Computed values

Na2PSe3 (space group Cmce), N substituting for P, 1 in 4 / r2SCANh / calculated largest energy gap near the Fermi level 1.844 eV / calculated E$_{LUMO}$ − E$_{HOMO}$ 1.844 eV
As$_2$BaO$_8$Pt (space group #12), substitutional Bi impurity at the As site, on 1 of 6 sublattice sites / hybrid DFT (HSE06) / lattice parameter along the a axis 8.304 angstrom / lattice parameter b 5.478 angstrom / unit-cell edge length c 7.918 angstrom / average distance from the impurity site to the 4 nearest atoms 1.986 angstrom / relative change in volume per atom 2.250 %
Bi$_2$Mg$_6$N (space group #225) / MACE-MPA-0 (machine-learned potential) (remark: without LO-TO splitting) / ω$_{max}$(Γ) 309 cm⁻¹
plutonium diantimonide (space group #64), (110) surface, 8.6 Å thick film / optPBE-vdW / WF 3.9 eV
ordered CdSe$_{0.5}$Te$_{0.5}$ (space group #26), substitutional As impurity at the Se site, on 1 of 8 sublattice sites / DFT (PBEsol) (remark: doubtful) / M$_{tot}$ per cell 0.244 μB / highest spin magnetic moment among all atomic sites 0.051 μB
CrIr$_2$ (space group #63), (001) surface, 10.6 Å thick film / HSE12 / DOS within ~0.2 eV of E$_F$ 0.622 states/eV per atom
NbW2MoS8 (space group Pmm2), neutral S-on-W antisite (site 1 of 2), 24-atom cell / DFT-LDA / DOS within ~0.4 eV of E$_F$ 0.404 states/eV per atom
AlH$_5$K$_2$ (space group #123), neutral interstitial Cu, 32-atom simulation cell, with respect to the elemental phases / DFT (PBEsol) / energy of formation 2.2 eV
Ti4Mn2Rh4Au2AlGa3 (space group Fmm2) / DFT (r2SCAN) / mean interatomic distance between aluminum and its 13 nearest neighbouring atoms 2.768 angstrom
Fr$_2$H$_6$Pd (space group #225) / r2SCAN+rVV10+SOC (remark: doubtful: it includes the strain energy of another functional's geometry) / ΔH$_f$ -0.3 eV per atom
ordered PtSe$_{1.5}$Te$_{0.5}$ (space group #6) / r2SCAN-L / DOS within ~0.4 eV of E$_F$ 0.300 states/eV per atom
TaWMo2, (010) film, about 9 Å thick (on the ordered crystal's own axes), with Ti for the outermost Mo / hybrid DFT (HSE06) / WF 4.8 eV